First-principles data

| compound | space group | theory | magnetization M [μ_B/atom] |
|---|---|---|---|
| Li2PdPt | #187 | r²SCAN | 0.00 |